CdIn7 (Fm-3m) was studied in DFT-r2SCAN, where its Drude relaxation time at room temperature (r2SCAN, with any spin-orbit correction) equals 4.4 fs, its ρph(77 K) from Ziman's resistivity formula equals 3.08 uOhm cm, its unscreened free-carrier plasma energy (r2SCAN meta-GGA, any SOC correction included) equals 9.24 eV, its (1/ρ)(dρ/dT) of the phonon-limited resistivity at room temperature in r2SCAN with any SOC correction equals 0.337 % per K, its r2SCAN electrical resistivity anisotropy ratio (max/min, including any SOC correction) equals 1.00 and its ρph(300 K) along the best-conducting direction (r2SCAN, SOC-corrected where applicable) equals 12.91 uOhm cm.